Formula	Case	Method	Remark	Result
dissociation of adsorbed HCOOH into adsorbed HCOO and H on CO-precovered Ru(0001) (5.9 CO per nm²)	1.02 nm² surface supercell	harmonic transition-state theory on r2SCAN+rVV10//rev-vdW-DF2	the same calculation in rev-vdW-DF2 missed its lab check on clean surfaces' barriers	log10(k1/s⁻¹), forward step, T = 200 °C 10.6; log10(k1/s⁻¹), forward step, T = 300 °C 11.1; log10(k1/s⁻¹), forward step, T = 400 °C 11.5; log10 kb (s⁻¹ per site, unit coverages) at 300 °C 1.4
the reaction CCHCHCO* → CHCHC* + CO* on Ir(100)	-	harmonic transition-state theory on RPBE//rev-vdW-DF2	-	log10(k1/s⁻¹), forward step, T = 200 °C 5.5; log10(k1/s⁻¹), forward step, T = 300 °C 6.9; log10(k1/s⁻¹), forward step, T = 400 °C 7.9; log10 kb (s⁻¹ per site, unit coverages) at 300 °C -1.4
surface reaction MoCl₄* + Si* → MoCl₃* + SiCl* on the Si-terminated Mo₅Si₃(110) surface	-	harmonic transition-state theory on rev-vdW-DF2	this method missed its lab check on barriers; a bond is so stretched that an adsorbate may be little more than its pieces; the barrier may be far too high, as the path may not begin at the reactant's lowest pose; the path may not begin at the reactant's pose	common logarithm of the rate constant of the forward reaction in s⁻¹ per site, at 200 °C and unit coverages 5.0; common logarithm of the rate constant of the forward reaction in s⁻¹ per site, at 300 °C and unit coverages 6.5; common logarithm of the rate constant of the forward reaction in s⁻¹ per site, at 400 °C and unit coverages 7.5
transfer of one H atom from adsorbed cyclo[CH₂CH₂CHCHCH] to the Al-terminated (101̄1) face of Ni₂Al₃ to leave adsorbed CpH	-	harmonic transition-state theory on optB88-vdW//rev-vdW-DF2	the same calculation in rev-vdW-DF2 missed its lab check on barriers	log10(k1/s⁻¹), forward step, T = 200 °C 2.7; log10(k1/s⁻¹), forward step, T = 300 °C 4.6; log10(k1/s⁻¹), forward step, T = 400 °C 5.9; log10 kb (s⁻¹ per site, unit coverages) at 300 °C 3.3
H transfer from adsorbed Si₃H₈ to the surface, leaving adsorbed SiH₃SiH₂SiH₂, on Si-terminated C54-TiSi₂(111) already bearing 10.3 CH₃ per square nanometer	1.36 nm² surface supercell	harmonic transition-state theory on RPBE//rev-vdW-DF2	the surface itself rearranges; it may split as it lands; the layer has a lower arrangement that the search missed; the layer rearranges into a lower form than its reference; may include a further rebuilding of the surface; the barrier may be too low, as DFT didn't follow the whole path; the reactant is unbound in this method, so this means little	log10(k1/s⁻¹), forward step, T = 200 °C -10.1; log10(k1/s⁻¹), forward step, T = 300 °C -6.3; log10(k1/s⁻¹), forward step, T = 400 °C -3.6
reaction Rh(EtCp)(cod)* → Rh(EtCp)* + cod* on Rh(111) precovered with 10.2 H per nm²	1.57 nm² cell, cod: 1,5-cyclooctadiene	harmonic transition-state theory on optB88-vdW//rev-vdW-DF2	the same calculation in rev-vdW-DF2 missed its lab check on clean surfaces' barriers; DFT didn't follow the whole path; may be too fast, as any rise to the separated fragments isn't counted	log10(k1/s⁻¹), forward step, T = 200 °C -0.5; log10(k1/s⁻¹), forward step, T = 300 °C 1.9; log10(k1/s⁻¹), forward step, T = 400 °C 3.6
reaction Al(iPr-amd)(C2H5)2* → Al(iPr-amd)(C2H5)* + C2H5* on Al-terminated NiAl(100)	iPr-amd: N,N'-diisopropylacetamidinate	harmonic transition-state theory on RPBE//rev-vdW-DF2	a bond is so stretched that an adsorbate may be little more than its pieces; the reactant is unbound in this method, so this means little	log10(k1/s⁻¹), forward step, T = 200 °C 9.9; log10(k1/s⁻¹), forward step, T = 300 °C 10.3; log10(k1/s⁻¹), forward step, T = 400 °C 10.6
H loss from Si₃H₈* to give SiH₃SiHSiH₃* and H* on the Si-terminated (111) facet of NiSi₂ already carrying 8.7 Cl adatoms per nm²	1.15 nm² surface supercell	harmonic transition-state theory on RPBE//rev-vdW-DF2	the surface itself rearranges; the reactant is unbound in this method, so this means little	log10(k1/s⁻¹), forward step, T = 200 °C -16.8; log10(k1/s⁻¹), forward step, T = 300 °C -11.8; log10(k1/s⁻¹), forward step, T = 400 °C -8.4
O loss from MoO₂Br₂* to give MoOBr₂* and O* on the Si-terminated (110) facet of Mo₃Si already carrying 17.7 Mo adatoms per nm²	1.35 nm² surface supercell	harmonic transition-state theory on r2SCAN+rVV10//rev-vdW-DF2	the same calculation in rev-vdW-DF2 missed its lab check on clean surfaces' barriers; it may split as it lands; the barrier may be too high, as the path starts above the reactants' lowest state; may be too fast, as any rise to the separated fragments isn't counted	log10(k1/s⁻¹), forward step, T = 200 °C 7.5; log10(k1/s⁻¹), forward step, T = 300 °C 8.3; log10(k1/s⁻¹), forward step, T = 400 °C 9.0
reaction cyclo[CH2CH2CHCHCH]* → CpH* + H* on Si-terminated ZrSi2(021) (axes c < a < b)	-	harmonic transition-state theory on r2SCAN+rVV10//rev-vdW-DF2	the same calculation in rev-vdW-DF2 missed its lab check on barriers	log10(k1/s⁻¹), forward step, T = 200 °C 2.2; log10(k1/s⁻¹), forward step, T = 300 °C 4.1; log10(k1/s⁻¹), forward step, T = 400 °C 5.5; log10 kb (s⁻¹ per site, unit coverages) at 300 °C 1.1
reaction Cu(cyclo[CCHCHCHCH])(P(CH3)3)* → Cu(P(CH3)3)* + cyclo[CCHCHCHCH]* on Al/Cu-terminated η2-CuAl(001) (axes b < c < a)	-	harmonic transition-state theory on optB88-vdW//rev-vdW-DF2	the same calculation in rev-vdW-DF2 missed its lab check on barriers	log10(k1/s⁻¹), forward step, T = 200 °C 5.2; log10(k1/s⁻¹), forward step, T = 300 °C 6.6; log10(k1/s⁻¹), forward step, T = 400 °C 7.6; log10 kb (s⁻¹ per site, unit coverages) at 300 °C 4.2
SiHCl(ads) → SiH(ads) + Cl(ads) on NiSi(010) (Ni/Si termination, b < a < c)	-	harmonic transition-state theory on RPBE//rev-vdW-DF2	the saddle is mainly another motion than the bond's breaking	log10(k1/s⁻¹), forward step, T = 200 °C 7.8; log10(k1/s⁻¹), forward step, T = 300 °C 8.7; log10(k1/s⁻¹), forward step, T = 400 °C 9.3; log10 kb (s⁻¹ per site, unit coverages) at 300 °C 7.8
reaction Ru(CO)4* → Ru(CO)3* + CO* on Ru/Si-terminated CsCl-type RuSi(110) precovered with 5.1 Cl per nm²	0.97 nm² surface supercell	harmonic transition-state theory on RPBE//rev-vdW-DF2	the layer rearranges into a higher form than its reference, and a lower one may exist; the barrier may be too high, as the path starts above the reactants' lowest state; the saddle has no imaginary mode on a rigid slab; may be too fast, as any rise to the separated fragments isn't counted	log10(k1/s⁻¹), forward step, T = 200 °C 3.2; log10(k1/s⁻¹), forward step, T = 300 °C 4.8; log10(k1/s⁻¹), forward step, T = 400 °C 5.9
the reaction chd* → cyclo[CH2CHCHCHCHCH]* + H* on Mo(110) precovered with 2.9 (CH3)3CN per nm²	1.75 nm² cell, chd: 1,3-cyclohexadiene	harmonic transition-state theory on r2SCAN+rVV10//rev-vdW-DF2	the same calculation in rev-vdW-DF2 missed its lab check on clean surfaces' barriers; may be too fast, as any rise to the separated fragments isn't counted	log10(k1/s⁻¹), forward step, T = 200 °C 10.3; log10(k1/s⁻¹), forward step, T = 300 °C 10.8; log10(k1/s⁻¹), forward step, T = 400 °C 11.1
the reaction Al(CH3CH(CH2)CH3)2* → Al(CH3CH(CH2)CH3)* + CH3CH(CH2)CH3* on Al/Cu-terminated θ-CuAl2(101)	-	harmonic transition-state theory on optB88-vdW//rev-vdW-DF2	the same calculation in rev-vdW-DF2 missed its lab check on barriers	log10(k1/s⁻¹), forward step, T = 200 °C 6.4; log10(k1/s⁻¹), forward step, T = 300 °C 7.4; log10(k1/s⁻¹), forward step, T = 400 °C 8.2; log10 kb (s⁻¹ per site, unit coverages) at 300 °C 8.2
elementary step CH₂CCH* → CH₂C* + CH* on RuAl(110) with mixed Al/Ru termination	-	harmonic transition-state theory on RPBE//rev-vdW-DF2	-	log10(k1/s⁻¹), forward step, T = 200 °C 3.0; log10(k1/s⁻¹), forward step, T = 300 °C 4.7; log10(k1/s⁻¹), forward step, T = 400 °C 6.0; log10 kb (s⁻¹ per site, unit coverages) at 300 °C -0.2
surface reaction W(CO)₄_ads → W(CO)₃_ads + CO_ads over W(110)	-	harmonic transition-state theory on r2SCAN+rVV10//rev-vdW-DF2	the same calculation in rev-vdW-DF2 missed its lab check on barriers; a ligand is bound by another atom than usual	log10(k1/s⁻¹), forward step, T = 200 °C 2.6; log10(k1/s⁻¹), forward step, T = 300 °C 4.6; log10(k1/s⁻¹), forward step, T = 400 °C 6.1
the reaction Mo(PF3)* → Mo* + PF3* on Si-terminated hexagonal MoSi2(10-11)	-	harmonic transition-state theory on RPBE//rev-vdW-DF2	only an estimate, as no saddle converged	log10(k1/s⁻¹), forward step, T = 200 °C 2.8; log10(k1/s⁻¹), forward step, T = 300 °C 4.7; log10(k1/s⁻¹), forward step, T = 400 °C 6.0; log10 kb (s⁻¹ per site, unit coverages) at 300 °C 9.3
dissociation of adsorbed AlH(CH₃)₂ into adsorbed Al(CH₃)₂ and H on CH₂CHCH₂-precovered Al/Rh-terminated RhAl(110) (3.0 CH₂CHCH₂/nm²)	1.01 nm² surface supercell	harmonic transition-state theory on optB88-vdW//rev-vdW-DF2	the same calculation in rev-vdW-DF2 missed its lab check on clean surfaces' barriers	log10(k1/s⁻¹), forward step, T = 200 °C 11.5; log10(k1/s⁻¹), forward step, T = 300 °C 11.8; log10(k1/s⁻¹), forward step, T = 400 °C 12.0; log10 kb (s⁻¹ per site, unit coverages) at 300 °C 10.4; common logarithm of the reaction probability per surface collision from the gas phase at 300 °C, layer blocking not included 0.0
the reaction TiF4* + H* → TiF3* + HF* on Si/Ti-terminated Ti5Si3(0001)	-	harmonic transition-state theory on r2SCAN+rVV10//rev-vdW-DF2	the same calculation in rev-vdW-DF2 missed its lab check on barriers; run without spin, with rev-vdW-DF2's change with spin added; the program warned about an electronic state	common logarithm of the rate constant of the forward reaction in s⁻¹ per site, at 200 °C and unit coverages -18.2; common logarithm of the rate constant of the forward reaction in s⁻¹ per site, at 300 °C and unit coverages -12.7; common logarithm of the rate constant of the forward reaction in s⁻¹ per site, at 400 °C and unit coverages -8.9; log10 kb (s⁻¹ per site, unit coverages) at 300 °C 6.7
elementary step SiH₃Cl* → SiH₃* + Cl* on CoSi₂(111) (Si termination) with CO pre-adsorbed at 3.6 per nm²	1.12 nm² surface supercell	harmonic transition-state theory on r2SCAN+rVV10//rev-vdW-DF2	the same calculation in rev-vdW-DF2 missed its lab check on clean surfaces' barriers	log10(k1/s⁻¹), forward step, T = 200 °C 3.0; log10(k1/s⁻¹), forward step, T = 300 °C 4.4; log10(k1/s⁻¹), forward step, T = 400 °C 5.5; log10 kb (s⁻¹ per site, unit coverages) at 300 °C 0.7; common logarithm of the reaction probability per surface collision from the gas phase at 300 °C, layer blocking not included -7.6
reaction AlH3(N(CH3)3)* → AlH3* + N(CH3)3* on Al/Ir-terminated IrAl(110) precovered with 2.9 PF3 per nm²	1.02 nm² surface supercell	harmonic transition-state theory on rev-vdW-DF2	this method missed its lab check on clean surfaces' barriers; a bond is so stretched that an adsorbate may be little more than its pieces; it may split as it lands; only an estimate, as no saddle converged; may be too fast, as any rise to the separated fragments isn't counted	log10(k1/s⁻¹), forward step, T = 200 °C 3.4; log10(k1/s⁻¹), forward step, T = 300 °C 5.1; log10(k1/s⁻¹), forward step, T = 400 °C 6.3
surface reaction Si₂Cl₆(ads) → 2 SiCl₃(ads) on Si-terminated TaSi₂(101̄2) with 6.5 CH₃ per nm² coadsorbed	1.53 nm² surface supercell	harmonic transition-state theory on rev-vdW-DF2	this method missed its lab check on clean surfaces' barriers; the surface itself rearranges; the barrier may be too low, as DFT didn't follow the whole path; may be too fast, as any rise to the separated fragments isn't counted	log10(k1/s⁻¹), forward step, T = 200 °C -6.4; log10(k1/s⁻¹), forward step, T = 300 °C -2.7; log10(k1/s⁻¹), forward step, T = 400 °C -0.2; common logarithm of the reaction probability per surface collision from the gas phase at 300 °C, layer blocking not included -16.0
reaction Hf(N(CH3)2)(NH3)(Cp)* → Hf(HN(CH3)2)(NH2)(Cp)* on Hf/N-terminated HfN(100)	-	harmonic transition-state theory on r2SCAN+rVV10//rev-vdW-DF2	the same calculation in rev-vdW-DF2 missed its lab check on barriers; only an estimate, as no saddle converged	log10(k1/s⁻¹), forward step, T = 200 °C 0.1; log10(k1/s⁻¹), forward step, T = 300 °C 2.5; log10(k1/s⁻¹), forward step, T = 400 °C 4.1; log10(k_−1/s⁻¹), reverse step, T = 300 °C 1.9
elementary step cyclo[CH(O)CH₂CH₂CHCHCH₂CH₂CH]* → cyclo[C(O)CH₂CH₂CHCHCH₂CH₂CH]* + H* on the Pt(111) surface	-	harmonic transition-state theory on r2SCAN+rVV10//rev-vdW-DF2	the same calculation in rev-vdW-DF2 missed its lab check on barriers; the barrier may be far too high, as the top wasn't joined to the reactant; no saddle, as the path falls straight to the products	log10(k1/s⁻¹), forward step, T = 200 °C 11.5; log10(k1/s⁻¹), forward step, T = 300 °C 11.9; log10(k1/s⁻¹), forward step, T = 400 °C 12.2; log10 kb (s⁻¹ per site, unit coverages) at 300 °C 1.7
the reaction Mo(NH2)(PF3)2* → Mo(NH)(PF3)2* + H* on Mo/N-terminated β-Mo2N(001)	-	harmonic transition-state theory on optB88-vdW//rev-vdW-DF2	the same calculation in rev-vdW-DF2 missed its lab check on barriers	log10(k1/s⁻¹), forward step, T = 200 °C 1.6; log10(k1/s⁻¹), forward step, T = 300 °C 3.8; log10(k1/s⁻¹), forward step, T = 400 °C 5.3; log10 kb (s⁻¹ per site, unit coverages) at 300 °C 2.7
the reaction SiH3Cl* → SiH3* + Cl* on Co/Si-terminated CoSi(100) precovered with 1.9 (Cp) per nm²	1.56 nm² cell	harmonic transition-state theory on RPBE//rev-vdW-DF2	it may split as it lands; the barrier may be too high, as the path starts above the reactants' lowest state	log10(k1/s⁻¹), forward step, T = 200 °C 6.6; log10(k1/s⁻¹), forward step, T = 300 °C 7.7; log10(k1/s⁻¹), forward step, T = 400 °C 8.5
reaction Rh(CH2CHCH2)(CO)2* → Rh(CH2CHCH2)(CO)* + CO* on Si-terminated MnP-type RhSi(011) (axes b < a < c) precovered with 7.6 I per nm²	1.58 nm² surface supercell	harmonic transition-state theory on optB88-vdW//rev-vdW-DF2	the same calculation in rev-vdW-DF2 missed its lab check on clean surfaces' barriers; an adsorbed state may be short-lived; may be too fast, as any rise to the separated fragments isn't counted	log10(k1/s⁻¹), forward step, T = 200 °C 2.1; log10(k1/s⁻¹), forward step, T = 300 °C 4.1; log10(k1/s⁻¹), forward step, T = 400 °C 5.6
surface reaction Ta(CH₃O)₅(NH₃)* → Ta(CH₃O)₅* + NH₃* on the N termination of ε-phase TaN(101̄1)	-	harmonic transition-state theory on r2SCAN+rVV10//rev-vdW-DF2	the same calculation in rev-vdW-DF2 missed its lab check on barriers	log10(k1/s⁻¹), forward step, T = 200 °C 12.1; log10(k1/s⁻¹), forward step, T = 300 °C 12.4; log10(k1/s⁻¹), forward step, T = 400 °C 12.7; log10 kb (s⁻¹ per site, unit coverages) at 300 °C -0.7